DFT results

crystal & system & functional & remark & soft phonon frequency for polarization along a [cm⁻¹] & b-axis soft-mode frequency [cm⁻¹] & soft-mode frequency ω$_{s}$ in the c direction [cm⁻¹] & soft-mode fraction of the ionic dielectric tensor component ε$_{ion}$,aa & soft-mode fraction of the ionic dielectric constant along b & fractional soft-mode contribution to ε$_{ion}$ along c \\
\hline
rock-salt MgO supercell with 1 of its 16 Mg atoms replaced by Be & (001) film clamped to the lattice of VN, space group Cm, pseudocubic axes a ≤ b & DFT (LDA) & the same calculation in r2SCAN+rVV10 missed its lab check; r2SCAN+rVV10 missed a lab check of how strain shifts anatase's soft mode & 169 & 169 & 348 & 0.20 & 0.20 & 0.32 \\
anatase TiO2 with 1 Mg for Ti and 1 interstitial Mg in 8 formula units & lowest arrangement found, stress-free, space group P1, the ideal anatase cell's axes a ≤ b & DFT-PBEsol & the same calculation in r2SCAN+rVV10 missed its lab check; the cell is polar, so this may be a frozen ferroelectric's response & 138 & 187 & 361 & 0.11 & 0.35 & 0.09 \\
RP-phase Sr$_{5}$Ti$_{4}$O$_{13}$ & (001) film at 0% biaxial strain, space group Ccc2, the ideal Ruddlesden-Popper cell's axes a ≤ b & DFT-PBEsol & the same calculation in r2SCAN+rVV10 missed its lab check; functionals disagree on whether it's polar; the cell is polar, so this may be a frozen ferroelectric's response; r2SCAN+rVV10 missed a lab check of how strain shifts anatase's soft mode & 22 & 22 & 169 & 0.74 & 0.74 & 0.19 \\
TiO$_{2}$ in its rutile form & (110) film strained 50% of the way to the lattice of MoO2, space group Imma, the ideal rutile cell's axes a ≤ b & DFT (LDA) & the same calculation in r2SCAN+rVV10 missed its lab check; r2SCAN+rVV10 missed a lab check of how strain shifts anatase's soft mode; undoped rutile TiO2 comes out much too soft & 122 & 122 & 116 & 0.15 & 0.15 & 0.27 \\
rock-salt MgO supercell with 4 of its 16 Mg atoms replaced by Be & one quasi-random cell, (111) film at +2% biaxial strain, space group P1, pseudocubic axes a ≤ b ≤ c & DFT (LDA) & the same calculation in r2SCAN+rVV10 missed its lab check; for one orientation of the dopants; r2SCAN+rVV10 missed a lab check of how strain shifts anatase's soft mode & 382 & 384 & 433 & 0.13 & 0.08 & 0.11 \\
TiO$_{2}$ in its rutile form & (110) film at +2% biaxial strain, space group Ima2, the ideal rutile cell's axes a ≤ b & DFT (LDA) & the same calculation in r2SCAN+rVV10 missed its lab check; functionals disagree on how polar it is; the cell is polar, so this may be a frozen ferroelectric's response; r2SCAN+rVV10 missed a lab check of how strain shifts anatase's soft mode; undoped rutile TiO2 comes out much too soft & 85 & 85 & 20 & 0.41 & 0.41 & 0.53 \\
TiO$_{2}$ in the rutile structure with Ti partially replaced by La and P (1 and 1, respectively, in 8 formula units) & lowest arrangement found, stress-free, space group P1, the ideal rutile cell's axes a ≤ b & DFT (LDA) & the same calculation in r2SCAN+rVV10 missed its lab check; the rutile cell is partly reconstructed; undoped rutile TiO2 comes out much too soft & 87 & 234 & 201 & 0.19 & 0.12 & 0.14 \\
Zr-doped rutile TiO$_{2}$ (3 Zr replacing Ti in 8 formula units) & one quasi-random cell, stress-free, space group Cm, the ideal rutile cell's axes a ≤ b & DFT (LDA) & the same calculation in r2SCAN+rVV10 missed its lab check; the cell is polar, so this may be a frozen ferroelectric's response; undoped rutile TiO2 comes out much too soft & 46 & 46 & 86 & 0.64 & 0.60 & 0.11 \\